DFT results

Calculations on the (101) surface of V5W4Ru in P4/mmm (8.9 Å film) with HSE06 yield a calculated energy band gap of 0.00 eV. Calculations on a neutral Ru antisite on the W site in orthorhombic WRuO$_{4}$ in No. 65 (supercell size: 24 atoms) with optB88-vdW yield a N(E) within ~0.4 eV of E$_{F}$ of 0.491 states/eV per atom. Calculations on the (100) surface of Cs2NbSeCl5 in I4mm (10.9 Å film) with HSE12 yield an ionization potential of 7.15 eV. Calculations on monoclinic La$_{2}$IrRh$_{2}$Hg in No. 12 with OFR2 (remark: doubtful: it includes the strain energy of another functional's geometry) yield a formation energy referenced to the R$\bar{3}$m phases of La$_{2}$Rh$_{3}$Hg and La$_{2}$Ir$_{3}$Hg of -3.202 meV atom⁻¹. With PBEsol, we obtain for hexagonal Cd3SSeTe in P6_3mc, no. 186 a formation energy per atom of -0.50 eV per atom. With HSE06, we obtain for a neutral He interstitial defect in tetragonal Y$_{3}$Si$_{2}$ in No. 127 (supercell size: 30 atoms) a N(E) within ~0.4 eV of E$_{F}$ of 0.621 states/eV per atom. With r2SCAN+D3(BJ)-ATM, we obtain for trigonal TiRhP in No. 157 a N(E) within ~0.4 eV of E$_{F}$ of 0.606 states/eV per atom. Calculations on trigonal Fe$_{9}$Al$_{2}$Ga in No. 164 with SevenNet-l3i5 (machine-learned potential) yield a mean atomic volume of 12.2 A^3/atom. With r2SCAN, we obtain for the tetragonal BaCo$_{6}$As$_{4}$ (101) surface in No. 139 (7.4 Å thick film) (remark: doubtful) a N(E) within ~0.2 eV of E$_{F}$ of 0.576 states/eV per atom, a near-E$_{F}$ spin polarization of 0.17 % and a largest atomic spin magnetic moment of 1.745 μ_B. Calculations on the (010) surface of alpha-Li2IrO3 in C2/m (8.4 Å film) with r2SCAN+rVV10 yield an E$_{vac}$ − E$_{CBM}$ of 5.28 eV. Calculations on the (11-20) surface of Li2UN2 in P-3m1 (6.9 Å film) with r2SCAN yield a N(E) within ~0.2 eV of E$_{F}$ of 0.331 states/eV per atom, a near-E$_{F}$ spin polarization of 100 % and a largest atomic spin magnetic moment of 1.565 μ_B. With HSE06, we obtain for the rhombohedral ordered In$_{0.2}$Ga$_{0.8}$As$_{0.6}$Sb$_{0.4}$ (11$\bar{2}$0) surface in No. 160 (8.4 Å thick film) (remark: doubtful: it includes the strain energy of another functional's geometry) a specific surface energy of 0.51 J m⁻². Calculations on a neutral H interstitial in ZrTiMoIr in F-43m (32-atom cell) with r2SCAN+SOC yield a N(E) within ~0.4 eV of E$_{F}$ of 0.665 states/eV per atom. Calculations on Lu substituting for V in rutile VO2 in P42/mnm (1 in 8) with PBEsol+SOC yield a N(E) within ~0.4 eV of E$_{F}$ of 0.469 states/eV per atom, a cell spin magnetic moment of 5.997 μ_B, a largest atomic spin magnetic moment of 1.020 μ_B and a maximum on-site orbital magnetic moment (absolute value) of 0.023 μ_B. Calculations on orthorhombic TiS$_{3}$ in No. 63 with HISS yield an electron effective mass m* of 0.72 m₀. With PBEsol, we obtain for the rhombohedral Mo$_{2}$AlC (11$\bar{2}$0) surface in No. 160 (7.5 Å thick film) a specific surface energy of 2.72 J m⁻². With PBEsol+DMFT, we obtain for a thin (110)-oriented layer of CoV (~10 Å thick, outermost Co replaced by Ru) a calculated energy band gap of 0.00 eV. Calculations on trigonal Sc$_{2}$Rh$_{3}$Ga in No. 164 with vdW-DF2 yield a N(E) within ~0.4 eV of E$_{F}$ of 0.337 states/eV per atom. With PBEsol, we obtain for the monoclinic ScBiO$_{3}$ (010) surface in No. 14 (11.1 Å thick film) a calculated direct gap E$_{g}$,dir of 2.196 eV. Calculations on a neutral Ge-on-Fe antisite (site 1 of 3) in Fe12CoGe3 in Pm-3m (32-atom cell) with PBEsol yield an average nearest-neighbor outward relaxation at the defect site of 0.022 Å and a maximum host-atom displacement of 0.022 Å. With DD-r2SCANH, we obtain for Fe on the Si site in trigonal Mg$_{2}$SiO$_{4}$ in No. 164 (1 of 6 replaced) a calculated energy gap between occupied and unoccupied states of 2.799 eV, a cell spin magnetic moment of 4 μ_B and a largest atomic spin magnetic moment of 3.815 μ_B. Calculations on orthorhombic Sr$_{3}$Pd$_{2}$As$_{3}$ in No. 63 with PBEsol yield a N(E) within ~0.4 eV of E$_{F}$ of 0.357 states/eV per atom, a Hill shear modulus of 32.20 GPa, a VRH-averaged elastic modulus E of 81.39 GPa, a ν$_{VRH}$ of 0.264, an aggregate compressional wave velocity V$_{P}$ of 4.063 km/s and a polycrystalline transverse sound velocity of 2.302 km/s. Calculations on the tetragonal LaRuNAs (100) surface in No. 129 (8.1 Å thick film) with HSE06 (remark: doubtful: it includes the strain energy of another functional's geometry) yield a specific surface energy of 1.32 J m⁻². Calculations on Hg on the Ag site in rhombohedral MgSc$_{4}$AgZn$_{2}$ in No. 166 (x_Hg = 14.3%) with r2SCAN yield a cell length a of 4.828 Å, a length of lattice vector c of 23.70 Å, an average bond length at the dopant site (8 nearest neighbors) of 2.941 Å and a ΔV/V (per-atom volumes) of 0.329 %. With PBEsol, we obtain for Bi on the Co site in hexagonal TiCoSi in No. 189 (1 of 9 replaced) a N(E) within ~0.4 eV of E$_{F}$ of 0.705 states/eV per atom. Calculations on S on the Te site in rhombohedral Y$_{8}$GeTe$_{3}$Se$_{3}$ in No. 166 (1 of 6 replaced) with PBEsol yield a substitution energy of -1.31 eV. With HISS, we obtain for tetragonal Rh$_{4}$CoAl$_{5}$ in No. 123 a net magnetization of 0.11 μ_B/atom. Calculations on an isolated sheet of trigonal Hf$_{3}$S$_{4}$Se$_{2}$ in No. 157 (4L) with HSE06+D3 yield a calculated direct gap E$_{g}$,dir of 2.289 eV. With PBEsol, we obtain for monoclinic TaNb$_{4}$TiC$_{3}$ in No. 8 a N(E) within ~0.4 eV of E$_{F}$ of 0.414 states/eV per atom. With OFR2, we obtain for S on the N site (site 1 of 2) in monoclinic Y$_{5}$TiN$_{6}$ in No. 12 (1 of 18 replaced) (remark: doubtful: it includes the strain energy of another functional's geometry) a substitution energy of 0.80 eV. With r2SCAN+rVV10, we obtain for a neutral Ba vacancy defect in tetragonal BaHAt in No. 129 (relative to the pure elements, supercell of 24 atoms) (remark: doubtful: it includes the strain energy of another functional's geometry) an energy of formation of 7.41 eV. Calculations on P substituting for S in PdS in P-3m1 (under +2% of biaxial strain in the (0001) plane, 1 in 18) with PBEsol yield a N(E) within ~0.4 eV of E$_{F}$ of 0.555 states/eV per atom.